Computed values

Sc6GeTe3Se2 (C2/m) by HSE06 => theoretical band gap 0.00 eV
NiO₆Sr₂Te (Immm), spin spiral with a rotation angle of 120° by PBEsol+U => largest atomic spin magnetic moment 1.805 μ_B, energy relative to the FM-initialized state -24.36 meV per Ni atom
Al₄RhScSn (P4/mmm), in the ScRhGaAl₄ lattice by HSE06 => theoretical band gap 0.00 eV
Mn₂P (I4/mcm) by AM05 => density of states N(E) averaged over approximately EF ± 0.4 eV 1.271 states/eV per atom
TlRhCrO6 (P312) by PBEsol+U (remark: doubtful) => net magnetic moment μ 0.00 μB/atom
Ga13C2 (R-3m) by PET-OMat-S (machine-learned potential) => enthalpy of formation 0.19 eV per atom
Bi₂Mn₆P (P-62m) by MACE-MPA-0 (machine-learned potential) => cell volume per atom 15.8 Å^3/atom
B₃MoV (C2/m) by r²SCAN => enthalpy of formation -0.63 eV per atom
Mg₂MnO₆W (P2₁/c), ferromagnetic by N12-SX => net magnetic moment μ 0.50 μB/atom
AsRh₄Sb₃Zr₄ (P-43m) by HSE06 => theoretical band gap 1.64 eV
Hg2Ge2SeS (Fmm2) by SCAN+rVV10 (remark: doubtful: it includes the strain energy of another functional's geometry) => energy relative to the Pmm2 ordering -3.481 meV per atom
AgAlPbSe₄ (I-4) by r²SCAN => enthalpy of formation -0.50 eV per atom
CdCsFeH₆Rb (P3m1), in the CsRbMgFeH₆ lattice by rSCAN (remark: doubtful) => hole effective mass (harmonic mean over directions) 6.410 mₑ
As₃Ga₄Sb (P6₃mc) by r²SCAN => arithmetic mean of the Voigt and Reuss shear moduli 42.80 GPa, Young's modulus E in the Hill approximation 105.8 GPa, c11 128.5 GPa, c12 42.06 GPa, c13 26.55 GPa
γ-O₂Te (P2₁2₁2₁), +2% strain along the [001] axis, no transverse cell relaxation by r²SCAN => effective mass of electrons 0.68 mₑ
RbLiMoO4 (P63) by evGW@r2SCAN => theoretical band gap 7.67 eV
Zn2WO4 (C2/c) by N12 (remark: doubtful: it includes the strain energy of another functional's geometry) => enthalpy of formation -1.55 eV per atom
Bi₂S₂Se (R-3m) by RPA@r2SCAN (remark: doubtful: it includes the strain energy of another functional's geometry) => enthalpy of formation -0.43 eV per atom
CoGe₂NiPt₂ (P-4m2) by LDA (remark: doubtful: it includes the strain energy of another functional's geometry) => enthalpy of formation -0.37 eV per atom
Cl₂Fe₂O₄Sr₃ (I4/mmm) by PBEsol => cell volume per atom 15.5 Å^3/atom
Eu₃SnTe₅Zn (R3m), P = 1 GPa by HSE06 => largest atomic spin magnetic moment 6.963 μ_B
C₅CuN₆ORu (I4mm) by DD-RSH-CAM => net magnetic moment μ 0.07 μB/atom
Al₂As₂Ca (R-3m) by PET-OMat-S (machine-learned potential) => c44 37.41 GPa, Poisson's ratio (Voigt–Reuss–Hill average) 0.218, polycrystalline longitudinal sound velocity 5.675 km/s, polycrystalline shear wave velocity 3.409 km/s, elastic Debye temperature θD 390.9 K
InSSe (C2/m) by r2SCAN+D3(BJ) => B0 49 GPa